{"compound": "W", "space_group": "Im-3m, #229", "system": "impurity-diffusion jump of one gallium atom into a neighboring tungsten vacancy, d = 2.74 Å, Δ(x, y, z) = (0.5, 0.5, 0.5) in fractional coordinates", "method": "LAK + a wind-force scattering model", "remark": "the same calculation in r2SCAN missed its lab check; the calculated sign isn't robust; its sign is often wrong in transition metals", "electron-wind coefficient K = Z*_wind ρ for current along the jump (negative for a push along the electron flow) [μΩ-cm]": 10}
{"compound": "Ru", "space_group": "P6_3/mmc, #194", "system": "impurity-diffusion jump of one molybdenum atom into a neighboring ruthenium vacancy, d = 2.64 Å, Δ(x, y, z) = (0.33, 0.67, 0.5) in fractional coordinates", "method": "PBEsol + a wind-force scattering model", "remark": "the same calculation in r2SCAN missed its lab check; its sign is often wrong in transition metals", "electron-wind coefficient K = Z*_wind ρ for current along the jump (negative for a push along the electron flow) [μΩ-cm]": 146}
{"compound": "Cu", "space_group": "Fm-3m", "system": "jump of one solute Re atom into a neighboring Cu vacancy, 2.53 Å jump with fractional vector 0, 0.5, 0.5", "method": "r2SCAN + a wind-force scattering model", "remark": "this method missed its lab check; not relaxed in its magnetic state", "electron-wind coefficient K = Z*_wind ρ for current along the jump (negative for a push along the electron flow) [μΩ-cm]": -831}
{"compound": "Mo", "space_group": "Im-3m, #229", "system": "impurity-diffusion jump of one vanadium atom into a neighboring molybdenum vacancy, d = 2.73 Å, Δ(x, y, z) = (0.5, 0.5, 0.5) in fractional coordinates", "method": "r2SCAN + a wind-force scattering model", "remark": "this method missed its lab check; its sign is often wrong in transition metals", "electron-wind coefficient K = Z*_wind ρ for current along the jump (negative for a push along the electron flow) [μΩ-cm]": 74}
{"compound": "Nb", "space_group": "Im-3m, #229", "system": "impurity-diffusion jump of one titanium atom into a neighboring niobium vacancy, d = 2.86 Å, Δ(x, y, z) = (0.5, 0.5, 0.5) in fractional coordinates", "method": "LAK + a wind-force scattering model", "remark": "the same calculation in r2SCAN missed its lab check; its sign is often wrong in transition metals", "electron-wind coefficient K = Z*_wind ρ for current along the jump (negative for a push along the electron flow) [μΩ-cm]": 71}
{"compound": "Ir", "space_group": "Fm-3m", "system": "jump of one solute Ga atom into a neighboring Ir vacancy, 2.72 Å jump with fractional vector 0, 0.5, 0.5", "method": "PBEsol + a wind-force scattering model", "remark": "the same calculation in r2SCAN missed its lab check; its sign is often wrong in transition metals", "electron-wind coefficient K = Z*_wind ρ for current along the jump (negative for a push along the electron flow) [μΩ-cm]": 42}
{"compound": "Ag", "space_group": "Fm-3m, #225", "system": "impurity-diffusion jump of one silicon atom into a neighboring silver vacancy, d = 2.9 Å, Δ(x, y, z) = (0, 0.5, 0.5) in fractional coordinates", "method": "RPBE + a wind-force scattering model", "remark": "the same calculation in r2SCAN missed its lab check", "electron-wind coefficient K = Z*_wind ρ for current along the jump (negative for a push along the electron flow) [μΩ-cm]": -605}
{"compound": "Ta", "space_group": "Im-3m", "system": "jump of one solute Ni atom into a neighboring Ta vacancy, 2.86 Å jump with fractional vector 0.5, 0.5, 0.5", "method": "RPBE + a wind-force scattering model", "remark": "the same calculation in r2SCAN missed its lab check; its sign is often wrong in transition metals", "electron-wind coefficient K = Z*_wind ρ for current along the jump (negative for a push along the electron flow) [μΩ-cm]": 68}